DFT results

Calculations on the band of the antisymmetric Si-H stretch of SiH2 bonded to two Si (one mode per cell) at the reacting site after the step Si2H6(g) → Si2H5* + H* (at an adatom and the nearest rest atom (bare Si and bare Si)) on clean Si(111)-2×2 with adatoms (cell area 1.5 nm²) with r2SCAN+rVV10 (remark: not checked against measurements; this method's intensities are noisy on Si and Ge, and weak ones by twofold or more; the product may have lower forms) yield an infrared intensity (per cell, field normal to the surface) of 0.7 km/mol.
With rev-vdW-DF2, we obtain for the band of the antisymmetric Si-O stretch of O bonded to two Si (the higher in wavenumber of 2 such; one mode per cell) on (101) face of α-cristobalite SiO2 bearing 2.4 –OSi(CH3)3 and 2.4 –OH groups per square nanometer (cell area 1.6 nm²) (remark: not checked against measurements; one of several forms of this termination) an infrared intensity (per cell, field normal to the surface) of 580 km/mol.